Formula	Space group	Case	Theory	Result	observed
MnBiNbO5	P1, No. 1	Cd_{Bi}, substitution level 1/4	r2SCANh	calculated max. energy gap near E_F 2.034 eV; calculated energy of the lowest unoccupied state relative to the highest occupied state 2.034 eV; cell spin magnetic moment 1 μB; largest on-site spin moment 4.362 μB	-
ReO3-type aluminum trifluoride	-	Ge_{Al}, substitution level 1/16	evGW0@r2SCAN	calculated max. energy gap near E_F 5.999 eV; calculated energy of the lowest unoccupied state relative to the highest occupied state 4.879 eV	undoped AlF3 (R-3c): band gap = 11.0 eV (approximate value)
TiSi2C3	P3m1	Hf substituting for Ti, 1 in 9	PBEsol+DMFT	maximum PM-phase persistent d-shell moment 0.000 μB; maximum instantaneous local moment of a d shell 1.464 μB	-
VRuGa(110) surface	I4mm, No. 107	10.6 Å slab	PBEsol	average DOS within approximately ±0.2 eV of the Fermi level 0.754 states/eV per atom	-
Ta4WSe10	-	Sb_{Ta} (site 4 of 4) in a sheet, substitution level 1/8	rMS-RPBEl	WF 5.25 eV	-
Ba2CuO2F2	I4/mmm, No. 139	neutral Va_{F}, supercell of 35 atoms	PBEsol	average DOS within approximately ±0.4 eV of the Fermi level 0.092 states/eV per atom	-
ZrIn2Ga	I4/mmm	-	r2SCAN+SOC	average DOS within approximately ±0.2 eV of the Fermi level 0.278 states/eV per atom; average Fermi velocity 7.875 10⁵ m/s	-
BaSiTe3	P-1, No. 2	-	PBEsol	K_0 17 GPa	-